According to r2SCAN, VCr2H5 (vanadium chromium hydride) (space group P63/mmc, hexagonal) has a net spin moment of 0.00 μB/atom.
According to r2SCAN+U, Cs2Rb2V3F10 (space group I4/mmm) has a net spin moment of 0.00 μB/atom.